formula	symmetry	case	method	remark	result
Al2O3/In0.5Ga0.5As(110) interface	-	Ga atom (bonded to 1 F at 2.02 Å and 3 As at 2.43 to 2.50 Å; bonded to the added F; 1.4 Å into the In0.5Ga0.5As from the interface) at a Ga dangling bond (backed by three As) with added F (charge 0; 0.6 Å into the In0.5Ga0.5As from the interface) in a stack	PBEsol ΔSCF on HSE06 geometries	atoms' shifts narrowly missed their lab check; one small model of the interface; the alloy is an ordered stand-in	ΔBE(Ga 2p) vs. the interior average of defect-free In0.5Ga0.5As 0.30 eV; initial-state (IS) core-level shift ΔE_IS of Ga 2p, with the mean binding energy inside the defect-free In0.5Ga0.5As taken as zero -0.02 eV; screening contribution to the Ga 2p core-level shift, referenced to the average inside the In0.5Ga0.5As without the defect 0.32 eV
Ti	P63/mmc	free-standing 0.46 nm thick (0001) film, 2 atomic layers	PBEsol on rescaled r2SCAN geometries	this method missed its lab check on elements' work functions	work function 4.29 eV
Al_Ga defect near the Al2O3-on-GaN(0001) interface	-	3.5 Å into the GaN from interface 1, the Ga face, (0001), of GaN against Al2O3, at a site bonded to 4 N, Fermi level at the VBM of GaN, against fcc Al and α-Ga	HSE06	one site in one model; a hybrid's energy for a metal is a doubtful reference; not checked against measurements	formation energy for a defect charge of 0 -1.83 eV
Cu growth on Cu(111) by thermal ALD from Cu(P(CH3)3)(acetylacetonate) and then (CH3)2NNH2	-	doses: 10 Pa for 2 s then 100 Pa for 10 s, with 5 s purges, acac: acetylacetonate	a mean-field microkinetic model on rev-vdW-DF2 (worse than guessing on published processes)	this model missed its lab check; the model has no sink for the precursor's carbon, so any that stays limits growth; saturation is unsure, as dense layers rebuild the surface; unlimited, CVD-like growth from an endless supply of gas, with solid C favoured	net growth per cycle (GPC) of Cu at 400 °C 35 atoms/nm²
baddeleyite-type hafnium(IV) oxide	-	Hf-site Y adjacent to Hf-site Sn, most stable geometry for each charge state	HSE06	not checked against measurements	relaxation volume in charge state +1 with the Fermi level at the valence band maximum 10.1 Å^3; relaxation volume (charge state +1, electron reservoir at the CBM) 10.1 Å^3
elementary step *SiF2I2 → *SiF2I + *I on tetragonal-phase MoSi2(110) with mixed Mo/Si termination	-	-	harmonic transition-state theory on r2SCAN+rVV10//rev-vdW-DF2	the same calculation in rev-vdW-DF2 missed its lab check on barriers	log10(k_f/s⁻¹) at 200 °C 11.7; log10(k_f/s⁻¹) at 300 °C 11.8; log10(k_f/s⁻¹) at 400 °C 11.9; base-10 logarithm of the per-site reverse rate constant in s⁻¹ at 300 °C and unit coverages 2.6; log10 γ at 300 °C, γ = reaction probability per gas-surface collision 0.0
β-phase Si3N4 (0001) surface with areal densities of 6.0 NH2/nm² and 6.0 NH/nm²	-	loss peak (mostly the antisymmetric N-H stretch of weakly hydrogen-bonded NH2 bonded to Si) in the infrared difference spectrum (after less before, reacting groups only, field normal to the surface, 20 cm-1 line width) of the step N-H* + SiCl4 → N-SiCl3* + HCl, lateral cell size 1.5 nm²	r2SCAN+rVV10	such values missed their lab check in r2SCAN+rVV10; the product may have lower forms	harmonic wavenumber 3601 cm⁻¹
2H-MoTe2 (P63/mmc) substitutionally doped with arsenic to 4.1×10²⁰ cm⁻³ (1.56% of the tellurium sites)	-	layered bulk crystal, periodic neutral dopants, pristine r2SCAN+rVV10 cell, no SOC	LAK on r2SCAN+rVV10 geometries	not checked against measurements	E_V(doped) − E_V(undoped) with the host cores aligned 0.086 eV; band-unfolding weight of the VBM state 81 %; As character at the top of the valence band 3.5 %; difference in valence band edge energy between spin channels (minority minus majority) 0.113 eV; CBM shift upon doping, with host-core alignment 0.022 eV; Bloch spectral weight of the CB edge 98 %
gaseous NiH(iPr-amd)	-	name: (N,N'-diisopropylacetamidinato)hydridonickel	PBE0-D3(BJ)//ωB97X-D3(BJ)	not checked against measurements; a ground state's spin is unsure	adiabatic IP 7.07 eV
SiH2I2 adsorbate on a clean wurtzite ZnO(10-10) slab	-	non-dissociative adsorption, θ = 0.75 nm⁻²	r2SCAN+rVV10	at best metastable, as a reacted form is lower in r2SCAN+rVV10	Q_Bader(adsorbate), net 0.19 e; adsorbate-induced shift of the vacuum level -0.81 eV
Ni3Si (trinickel silicide)	Pm-3m, cubic	interstitial Cr diffusion	r2SCAN	not checked against measurements	migration energy in the (001) plane 1.08 eV; activation energy for migration in three dimensions 1.49 eV; solution energy at the highest saddle point, relative to bulk Cr 5.31 eV; energy of the true interstitial relative to the lowest-energy configuration, in which it occupies a host site 0.97 eV; direct interstitial hopping barrier (no intermediate substitutional configuration) 0.82 eV
OH-terminated α-cristobalite SiO2(101) with 4.9 OH nm⁻² as single silanols	-	reaction O-La(iPrCp)2* + H2O + H2O → O-La(iPrCp)(OH)* + iPrCpH + H2O (co-reactant's ligand exchange; following O-H* + La(iPrCp)3 → O-La(iPrCp)2* + iPrCpH; the grafted La is bonded to two O and two OH of the surface), periodic cell with a 1.63 nm² cross section	transition-state theory on RPBE//r2SCAN+rVV10	r2SCAN+rVV10 missed its lab check on barriers; a higher saddle may lie on the way	log10 surface reaction rate constant (s⁻¹, from the adsorbed state, 100 °C) -2.2; log10 surface reaction rate constant (s⁻¹, from the adsorbed state, 200 °C) 1.0; log10 surface reaction rate constant (s⁻¹, from the adsorbed state, 300 °C) 3.1; log10 surface reaction rate constant (s⁻¹, from the adsorbed state, 400 °C) 4.6